Calculated properties

With DFT (r2SCAN), we obtain for TiCoRuGa (F-43m) a density of 8.89 g/cm3, an energy relative to competing phases of -2 meV per atom, an atomisation energy per atom of 5.22 eV/atom and a N(EF) of 0.06 per eV per atom.
With DFT (r2SCAN), we obtain for monoclinic MgLaSrSbO₆ (Pc) a density of 6.14 g/cm3 and an atomisation energy per atom of 5.57 eV/atom.
With DFT (r2SCAN), we obtain for orthorhombic Pd₃Cs₂S₄ (Fmmm) a density of 4.87 g/cm3, an energy relative to competing phases of -97 meV per atom and an atomisation energy per atom of 3.73 eV/atom. Experiment gives Pd3Cs2S4 (C2/m) a density of 5.07 g/cm³ (X-ray).
Calculations on orthorhombic Rb₂SiAs₂ (Ibam) with r²SCAN+rVV10 yield a density of 3.66 g/cm3, an energy relative to competing phases of -94 meV per atom and an atomisation energy per atom of 3.10 eV/atom.
Calculations on cubic IrFe₁₅ (Pm3̄m) with DFT (r2SCAN) yield a density of 8.94 g/cm3, an energy relative to competing phases of 0 meV per atom, an atomisation energy per atom of 4.87 eV/atom and a N(EF) of 0.73 per eV per atom.
With r²SCAN+rVV10, we obtain for sulvanite-type Cu3TaS4 (P-43m) a density of 5.13 g/cm3, an energy relative to competing phases of -39 meV per atom and an atomisation energy per atom of 4.83 eV/atom.
Calculations on triclinic Nb₂₄InLa₇O₇₂ (P1) (without spin polarization) with DFT (r2SCAN) yield a density of 5.12 g/cm3 and an atomisation energy per atom of 6.79 eV/atom.
Calculations on orthorhombic IrFe₅ (Cmmm) with DFT (r2SCAN) yield a density of 10.53 g/cm3, an energy relative to competing phases of 7 meV per atom and a N(EF) of 0.55 per eV per atom.
Calculations on orthorhombic TmCrO₃ (thulium orthochromite) (Pnma) with r²SCAN+U yield a density of 8.40 g/cm3 and an energy relative to competing phases of -42 meV per atom.
Calculations on GdHg2 (P6/mmm) with DFT (r2SCAN) yield a density of 12.81 g/cm3, an energy relative to competing phases of -34 meV per atom, an atomisation energy per atom of 2.14 eV/atom and a N(EF) of 0.55 per eV per atom.
Calculations on tetragonal Sn₈Zn₇CuAs₁₆ (I4̄) with HSEsol yield a density of 5.65 g/cm3 and an energy relative to competing phases of 16 meV per atom.
Calculations on NiSi3P4 (I-42m) with DFT (r2SCAN) yield a density of 3.20 g/cm3, an energy relative to competing phases of -14 meV per atom and an atomisation energy per atom of 4.32 eV/atom.
With r²SCAN0, we obtain for cubic WZr₇Ba₈O₂₄ (Pm3̄m) a density of 6.61 g/cm3 and an energy relative to competing phases of 21 meV per atom.
Calculations on inverse perovskite PbBa₃O (Pm3̄m) with r²SCAN+rVV10 yield a density of 6.50 g/cm3, an energy relative to competing phases of -67 meV per atom, an atomisation energy per atom of 4.17 eV/atom and a N(EF) of 0.02 per eV per atom.
Calculations on tetragonal Nb₅Ra₂O₉ (P4/mmm) with DFT (r2SCAN) yield a density of 8.06 g/cm3, an energy relative to competing phases of -13 meV per atom, an atomisation energy per atom of 6.55 eV/atom and a N(EF) of 0.14 per eV per atom.
Calculations on tetragonal Hf₂N (dihafnium nitride) (P4₂/mnm) with DFT (r2SCAN) yield a density of 13.40 g/cm3, an energy relative to competing phases of 10 meV per atom, an atomisation energy per atom of 7.25 eV/atom and a N(EF) of 0.40 per eV per atom.
With DFT (r2SCAN), we obtain for Nb2W3Mo4 (P-3m1) a density of 12.80 g/cm3, an energy relative to competing phases of -1 meV per atom, an atomisation energy per atom of 6.68 eV/atom and a N(EF) of 0.43 per eV per atom.
With DFT (r2SCAN), we obtain for cubic RhTcZr₂ (Fm3̄m) a density of 9.06 g/cm3, an energy relative to competing phases of 27 meV per atom, an atomisation energy per atom of 6.47 eV/atom and a N(EF) of 0.46 per eV per atom.
With DFT (r2SCAN), we obtain for triclinic Nb₈Ta₇HfC₁₆ (P1̄) a density of 10.97 g/cm3, an energy relative to competing phases of 16 meV per atom, an atomisation energy per atom of 8.05 eV/atom and a N(EF) of 0.31 per eV per atom.
Calculations on tetragonal V₅S₄ (I4/m) with DFT (r2SCAN) yield a density of 4.77 g/cm3, an energy relative to competing phases of 96 meV per atom, an atomisation energy per atom of 4.99 eV/atom and a N(EF) of 0.29 per eV per atom.
With DFT (r2SCAN), we obtain for fluorite-type platinum dialuminide (Fm3̄m) a density of 8.06 g/cm3, an energy relative to competing phases of -32 meV per atom, an atomisation energy per atom of 5.26 eV/atom and a N(EF) of 0.38 per eV per atom. In experiments on it, the density is 7.963 g/cm³ (X-ray).
Calculations on DyPd7Au4 (P4/mmm) with DFT (r2SCAN) yield a density of 14.23 g/cm3, an energy relative to competing phases of 41 meV per atom and a N(EF) of 0.62 per eV per atom.
Calculations on Mg2GeSe4 (I-42m) with r²SCAN+rVV10 yield a density of 3.83 g/cm3, an energy relative to competing phases of 56 meV per atom and an atomisation energy per atom of 3.57 eV/atom.
With r²SCAN+rVV10, we obtain for NH₄NO₃-II a density of 1.82 g/cm3, an energy relative to competing phases of 211 meV per atom and an atomisation energy per atom of 3.60 eV/atom. Experiment gives it a density of 1.666 g/cm³ (δ, rhombohedral or tetragonal, phase stable 84.2-125.2 C, measurement temperature uncertain). Experiment gives NH4NO3 (solid, Pmmn) a cohesive energy of 2929.1 kJ/mol (298 K).
Calculations on triclinic Cs₂₄Cr₇O₂₈Se (P1) with hybrid DFT (HSE06) yield a density of 4.65 g/cm3 and an energy relative to competing phases of 59 meV per atom.
With DFT (r2SCAN), we obtain for cubic RhSbSe (P2₁3) a density of 8.36 g/cm3, an energy relative to competing phases of -126 meV per atom and an atomisation energy per atom of 4.13 eV/atom. Measurements on it find a density of 8.56 g/cm³ (pyrite type, 298 K, ordered, X-ray density).
Calculations on tetragonal CuTbAs₂ (P4/nmm) with DFT (r2SCAN) yield a density of 8.25 g/cm3, an energy relative to competing phases of -38 meV per atom and a N(EF) of 0.21 per eV per atom.
Calculations on tetragonal TaZr₄Ge₄ (P4₁) with DFT (r2SCAN) yield a density of 8.29 g/cm3, an energy relative to competing phases of 25 meV per atom, an atomisation energy per atom of 5.98 eV/atom and a N(EF) of 0.40 per eV per atom.
Calculations on monoclinic Pa₂Pb₂O₇ (Cc) with DFT (r2SCAN) yield a density of 8.55 g/cm3, an energy relative to competing phases of 62 meV per atom and an atomisation energy per atom of 6.36 eV/atom.
With DFT (r2SCAN), we obtain for trigonal VZn₃₅O₃₆ (P3m1) a density of 5.66 g/cm3, an energy relative to competing phases of 13 meV per atom, an atomisation energy per atom of 3.85 eV/atom and a N(EF) of 0.03 per eV per atom.
With DFT (r2SCAN), we obtain for tetragonal Al₂FeMn (P4/mmm) (without spin polarization) a density of 5.81 g/cm3, an atomisation energy per atom of 3.72 eV/atom and a N(EF) of 1.558 per eV per atom.
Calculations on cubic Au₁₆Y₁₅Sr (Fm3̄m) with DFT (r2SCAN) yield a density of 10.19 g/cm3, an energy relative to competing phases of 46 meV per atom, an atomisation energy per atom of 4.60 eV/atom and a N(EF) of 0.52 per eV per atom.